Q: What does BEEF-vdW give for the (11-20) surface of Hf2Ta2C3 in R3m (4.8 Å film)?
A: The work function is 3.89 eV.

Task: estimate the DFT-PBEsol result for a (101)-oriented Y2CaAs2 surface in P4/mbm, tetragonal (10.5 Å thin film).
Answer: work function 3.16 eV

Q: What does DFT-PBEsol give for a (10-10)-oriented CuMgP surface in P63mc, hexagonal (10.2 Å thin film)?
A: The work function is 4.33 eV.

Q: What does MS-B86bl give for a slab cut parallel to the (001) plane of MnSnAgTe3 (film thickness ~9 Å, plane indexed on the ordered lattice, Se replacing the outermost Te atoms)?
A: The work function is 4.81 eV.

Q: What does r²SCAN+D3(BJ) give for a (11-20)-oriented Zr4GeC2S surface in P-6m2, hexagonal (5.0 Å thin film)?
A: The work function is 3.20 eV.

Task: estimate the WC result for the (100) surface of HfPd2Si2 in I4/mmm (7.8 Å film).
Answer: work function 4.73 eV

Q: What does DFT-PBEsol give for the (0001) surface of Pd2SnSe3 in P-3m1 (5.0 Å film)?
A: The work function is 4.25 eV.

Task: estimate the DFT (r2SCAN) result for a (110)-oriented Pt2YMg surface in Fm-3m, cubic (9.4 Å thin film).
Answer: work function 3.40 eV